Compound	Space group	Method	Result
Mn5NiPd20I2	P4mm	DFT (r2SCAN)	mass per unit volume 9.81 g cm⁻³; decomposition energy ΔE$_d$ (compound minus competing phases) 43 meV/atom; E$_{coh}$ per atom 4.03 eV per atom; DOS at the Fermi level 0.84 per eV per atom
stillwellite-type BaBPO$_5$	-	DFT (r2SCAN)	mass per unit volume 4.19 g cm⁻³; decomposition energy ΔE$_d$ (compound minus competing phases) -21 meV/atom; E$_{coh}$ per atom 6.11 eV per atom